Task: estimate the GAM result for Te-site Bi (BiTe) in stannite-type Cu2HgSiTe4 (1 in 16) (remark: doubtful: it includes the strain energy of another functional's geometry).
Answer: substitution energy 1.11 eV